Computed values

Cl<sub>7</sub>FGe<sub>2</sub>Pb (space group Cm) / DFT-HSE06 (remark: doubtful: it includes the strain energy of another functional's geometry) / E<sub>form</sub>: -1.10 eV/atom
Hf6SiGe5 (space group C2) / DFT-PBEsol / atomic volume: 17.5 Å3/atom